DFT results

Within HSE06, the (1 1 0) facet of Ca2Zn3Ge (calcium zinc germanide) (#26) (7.6 Å film) is found to have an electronic DOS in a window of about ±0.2 eV centered on the Fermi energy of 0.443 states/eV per atom.
A neutral Y vacancy defect (v_{Y}) (next to 3 S and 3 Se) in Y8CSe3S4 (#166) (32-atom cell) was studied in r²SCAN, where its electronic DOS in a window of about ±0.4 eV centered on the Fermi energy equals 0.332 states/eV per atom.
Within MACE-MPA-0 (machine-learned potential), Ti6C3O2 (#12) is found to have a volume per atom of 11.0 Å³/atom.
The (0 1 0) facet of Pb4S3Se (#11) (8.4 Å film) was studied in r²SCAN, where its CBM depth below vacuum equals 3.14 eV.